amorphous Al2SiO5, reaction Al-O + HBr → Al-Br + H-O of one molecule with one Al-O bond, at one 1.92 Å bond picked for a low transition state and for a low product, with the attacked Al bonded to 5 O, and the leaving O to 3 Al at angles of 124° and 127° to the bond, before the molecule comes by r2SCAN+rVV10 (remark: a learned potential made the glass) -> Bader charge of the attacked Al 2.51 e, Bader charge of the leaving O -1.66 e
non-crystalline LaAlO3, reaction Al-O + NH3 → Al-NH2 + H-O of one molecule with one Al-O bond, at one 1.81 Å bond picked as typical, with the attacked Al bonded to 4 O, and the leaving O to 2 Al and 2 La at angles of 94°, 97° and 158° to the bond, with the molecule beside it, before it reacts by r2SCAN+rVV10 (remark: a learned potential made the glass; other bonds change too) -> Bader charge of the attacked Al 2.46 e, Bader charge of the leaving O -1.61 e, Bader charge of the molecule's N -1.43 e, Bader charge of the transferred H 0.45 e